Calculated properties

Q: What does HISS give for a Sb-for-Al substitution in α-Al2O3 (No. 167) (net magnetization 0 μB (q = 0), 1 μB (q = -1))?
A: The configuration coordinate displacement ΔQ for the 0/-1 transition is 4.32 amu^½ Å and the maximum atomic displacement between charge states 0 and -1 is 0.36 Å.

Task: estimate the TASK on r2SCAN geometries result for bulk GaAs (F-43m) in which 3.12% of the gallium sites are occupied by magnesium (impurity density 6.9×10²⁰ cm⁻³) (neutral dopants in a periodic supercell, undoped r2SCAN lattice parameters, without SOC) (remark: not checked against measurements).
Answer: number of free holes contributed by each dopant atom 1